{"compound": "BaPtCd", "space_group": "P-6m2, no. 187", "method": "MACE-MPA-0 (machine-learned potential)", "mean atomic volume [A^3/atom]": 29.5}